Calculated properties

According to DFT-PBEsol, MgB (space group R-3m) has a density of electronic states g(E) within roughly 0.2 eV on either side of the Fermi level of 0.231 states/eV per atom, a ⟨vF⟩ of 7.053 10⁵ m/s, a shear modulus (VRH average) of 61.78 GPa, an E_Hill of 152.0 GPa, a second-order elastic constant C11 of 282.2 GPa and a second-order elastic constant C12 of 32.88 GPa.